- bare W(110) slab, reaction Mo(cht)(CO)3 → C10H7MoO3* + H* (by C-H scission; Mo(cht)(CO)3 = tricarbonyl(cycloheptatriene)molybdenum) at a full inhibitor layer of trimethoxy(propyl)silane (bound by Si(nPr)(OMe)3 → SiC5H13O2* + CH2O* + ½ H2; 2.0 per nm²), 1.48 nm² cell: r2SCAN+rVV10 (remark: an unconfirmed saddle; the inhibitors move aside, over an unknown barrier) transition-state Bader charge of the reacting W atom 0.27 e, transition-state Bader charge of the reacting C atom -0.16 e, transition-state Bader charge of the reacting H atom -0.20 e